Ag2B3AsS8 (space group P-4, tetragonal)
functional: r²SCAN
formation energy: -0.3 eV/atom

PdIrF8 (space group Imm2)
functional: GGA-PBE
formation energy: -1.3 eV/atom

Sr2NbMoO6 (space group P4/mcc, tetragonal)
functional: r²SCAN
formation energy: -2.9 eV/atom

Tl2CuRhBr6 (space group Fm-3m, cubic)
functional: r2SCAN+rVV10
formation energy: -0.6 eV/atom